* 2H-AlN, B substituting for Al, charge +1, spin 1/2, about Cs symmetry, nucleus: Al with 4 N at 1.86 to 1.88 Å, 1.88 Å from the atom with the most spin, mean of 2 alike: r²SCAN on HSE06 geometries (remark: the isotropic part lacks core polarization) isotropic component of the aluminum-27 hyperfine interaction -28.9 MHz, ²⁷Al anisotropic hyperfine constant b (A∥ = a + 2b) 0.94 MHz
* α-Al2O3, interstitial H next to N substituting for O, charge +1, spin 1/2, about C1 symmetry, nucleus: Al with 5 O at 1.78 to 1.99 Å and 1 N at 2.22 Å, 2.22 Å from the atom with the most spin: HSE (remark: the isotropic part lacks core polarization) isotropic component of the aluminum-27 hyperfine interaction -17.4 MHz, ²⁷Al anisotropic hyperfine constant b (A∥ = a + 2b) 2.52 MHz